Simulation summary

Q: What does rev-vdW-DF2 give for HfZr₂Pt₂Se₁₀ [C2/m, monoclinic]?
A: The energy of mixing from Hf3Pt2Se10 and Zr3Pt2Se10 in the C2/m structure is -0.081 meV/atom.

Task: estimate the HSE06+D3 result for Hf₂ZrPt₂Se₁₀ [Cm, monoclinic].
Answer: energy of mixing from Hf3Pt2Se10 and Zr3Pt2Se10 in the C2/m structure 0.270 meV/atom